α-cristobalite SiO$_2$(101) with single silanols (one OH per surface Si) at 4.9 per nm², reaction O-SiH2(NEt2)* + H → O-SiH(NEt2)* + H2 (hydrogen abstraction by a radical; following O-H* + SiH2(NEt2)2 → O-SiH2(NEt2)* + HNEt2; the grafted Si is bonded to one O of the surface), lateral cell area of 1.63 nm² / RPBE//r2SCAN+rVV10 (remark: not checked against measurements) / adsorption energy before reaction (negative if bound): 0.09 eV / reaction energy (from the separated reactants to the separated products): -0.70 eV / reaction energy (from the separated reactants to the adsorbed products, before desorption): -0.67 eV / desorption energy of the gaseous product: -0.03 eV
H-terminated Si(111), reaction SiHCl3(g) + H* → SiHCl2* + HCl(g) (exchange with a surface group; the two bonds swap partners) at a surface Si atom, lateral cell size 1.15 nm² / HSE06-D3(BJ)//r2SCAN+rVV10 (remark: not checked against measurements) / adsorption energy before reaction (negative if bound): -0.37 eV / reaction energy (from the separated reactants to the separated products): 0.33 eV / reaction energy (from the separated reactants to the adsorbed products, before desorption): 0.10 eV / desorption energy of the gaseous product: 0.23 eV